DFT results

Formula; Symmetry; System; Method; Remark; Result
Zr2NiGeSi; C2/m, no. 12; under biaxial strain of +2.4% in the (001) plane; HISS; -; density of states within about 0.2 eV of the Fermi level 0.358 states/eV per atom
V2RhCo; P4/mmm; on the lattice of V2RhPt; GGA-PBEsol; -; "density of states within about 0.2 eV of the Fermi level 1.290 states/eV per atom; mean Fermi velocity 3.130 10⁵ m/s"
TiPd3; Pmmn, no. 59; -; GGA-PBEsol; -; density of states within about 0.2 eV of the Fermi level 0.472 states/eV per atom
Cr2Co3Sn2; R3m, no. 160; -; GGA-PBEsol; -; "density of states within about 0.2 eV of the Fermi level 1.054 states/eV per atom; spin polarisation near the Fermi level 91.36 %; largest spin moment on one atom 2.469 μB"
BaInP; P63/mmc, no. 194; at the lattice parameters of BaAgP; rev-vdW-DF2; -; density of states within about 0.2 eV of the Fermi level 0.333 states/eV per atom
Au5Cu3; I4mm, no. 107; under 4 GPa; BLYP; -; density of states within about 0.2 eV of the Fermi level 0.266 states/eV per atom
hcp Sn; P63/mmc; -; AM05; -; "density of states within about 0.2 eV of the Fermi level 0.507 states/eV per atom; energy relative to the I4/mmm structure 3.61 meV/atom"
KZrCl3; P63/mmc, no. 194; at the lattice parameters of KTiCl3; r²SCAN+SOC; doubtful; density of states within about 0.2 eV of the Fermi level 0.432 states/eV per atom
RbVS2; R-3m; -; TASK; -; "density of states within about 0.2 eV of the Fermi level 0.839 states/eV per atom; mean Fermi velocity 1.114 10⁵ m/s; spin polarisation near the Fermi level 100 %; largest spin moment on one atom 2.134 μB"
V2MnGa; Ama2, no. 40; -; AM05; -; density of states within about 0.2 eV of the Fermi level 0.769 states/eV per atom
W; Fd-3m, no. 227; under biaxial strain of +0.75% in the (001) plane; WC; -; density of states within about 0.2 eV of the Fermi level 1.384 states/eV per atom
Pt5CuP; P4/mmm, no. 123; under biaxial strain of +0.75% in the (001) plane; HSE06 hybrid DFT; -; density of states within about 0.2 eV of the Fermi level 0.525 states/eV per atom
AgAl2S4; P-42m, no. 111; (001) in-plane biaxial strain of +1.5%, no out-of-plane cell relaxation; optB88-vdW; -; "density of states within about 0.2 eV of the Fermi level 0.641 states/eV per atom; energy relative to the unstrained cell 3.597 meV/atom; mean in-plane stress, positive in tension 1.578 GPa"
Lu2Cr2C3; C2/m; +1.6% biaxial strain in the (100) plane; WC; doubtful: the average over energy may be far from the value at the Fermi level itself, and can even change the other way; density of states within about 0.2 eV of the Fermi level 0.625 states/eV per atom
Co5Al4Ge; P4/mmm; -; LDA+SOC; -; "density of states within about 0.2 eV of the Fermi level 0.609 states/eV per atom; largest spin moment on one atom 0.434 μB; largest orbital moment on one atom, in size 0.020 μB"
ZrPd2NiSi4; Pm; -; MS-B86bl; -; density of states within about 0.2 eV of the Fermi level 0.357 states/eV per atom
Li3AsSe4; P-43m, no. 215; -; GGA-PBEsol; -; "density of states within about 0.2 eV of the Fermi level 0.272 states/eV per atom; shear modulus (Hill average) 8.77 GPa; Young's modulus (Hill average) 23.73 GPa; elastic constant C11 35.61 GPa; elastic constant C12 22.43 GPa; elastic constant C44 10.63 GPa"
CoIr2In3; P-3m1, no. 164; -; rVV10; -; "density of states within about 0.2 eV of the Fermi level 0.473 states/eV per atom; spin polarisation near the Fermi level 27.01 %; largest spin moment on one atom 1.046 μB; magnetocrystalline anisotropy (positive for an easy axis) 0.017 meV/atom; magnetocrystalline anisotropy per volume (positive for an easy axis) 0.156 MJ/m³; orbital moment of the most magnetic element 0.033 μB"
TiTaIrRu5; Pmm2, no. 25; at the lattice parameters of TiTaIrCo5; GGA-PBEsol; -; "density of states within about 0.2 eV of the Fermi level 0.903 states/eV per atom; shear modulus (Hill average) 238.9 GPa; Young's modulus (Hill average) 634.0 GPa; Poisson's ratio (Hill average) 0.327; longitudinal speed of sound in a polycrystal 7.565 km/s; transverse speed of sound in a polycrystal 3.835 km/s"
Ti2SbBi; R-3m; -; HSE06 hybrid DFT; -; "density of states within about 0.2 eV of the Fermi level 0.615 states/eV per atom; mean Fermi velocity 3.275 10⁵ m/s"
MoReS4; P-6m2, no. 187; -; rev-vdW-DF2; -; "density of states within about 0.2 eV of the Fermi level 0.591 states/eV per atom; spin polarisation near the Fermi level 8.94 %; largest spin moment on one atom 0.239 μB"
Ta3C4; Immm, no. 71; at the lattice parameters of Ta3B4; r²SCAN+rVV10; doubtful: a control may not isolate what it is meant to, or may not be quite as described; density of states within about 0.2 eV of the Fermi level 0.370 states/eV per atom
3R-Nb2CS2; -; -1.6% [11-20] uniaxial strain; rev-vdW-DF2; -; "density of states within about 0.2 eV of the Fermi level 0.302 states/eV per atom; energy relative to the unstrained cell 3.280 meV/atom; uniaxial stress, positive in tension -4.179 GPa"
MgCdCu4P4; C2/m; -; GGA-PBEsol; -; density of states within about 0.2 eV of the Fermi level 0.460 states/eV per atom